[PBEsol] AlB2-type scandium diboride, (11-20) surface plane, film thickness 10.9 Å: mean distance to the nearest neighbour = 1.978 Å, distance between the film's outermost nuclei = 9.540 Å, shortest distance between two atoms = 1.626 Å
[PBE] BN (space group F-43m), (110) surface, 9.0 Å film: surface energy = 2.78 J/m²
[RPBE] InAl5As6 (space group P-3m1), neutral F interstitial, 36-atom cell: density of states within about 0.4 eV of the Fermi level = 0.213 states/eV per atom
[PW91] SnSiO4 (space group Cmmm), (010) surface, 6.4 Å film (remark: doubtful: it includes the strain energy of another functional's geometry): surface energy = 0.84 J/m²
[PET-OMat-S (machine-learned potential)] VGe2 (space group P6222), (0001) surface, 6.6 Å film: surface energy = 1.27 J/m²
[HSE06@PBE] rhombohedral Sb₂SSeTe (space group #160), sheet, 2 layers thick: calculated band gap = 0.89 eV
[MACE-MPA-0 (machine-learned potential)] orthorhombic W₂Si₃Ge (space group #38), V_Ge⁰ center, 36-atom cell, chemical potentials of the pure elements: defect formation energy = 1.24 eV
[LDA] trigonal Si₃GeSn₂ (space group #156), (11-20) surface plane, 4.2 Å slab, dangling bonds saturated with H (remark: doubtful: it includes the strain energy of another functional's geometry): surface energy relative to the bulk and H2 molecules = 0.044 J/m²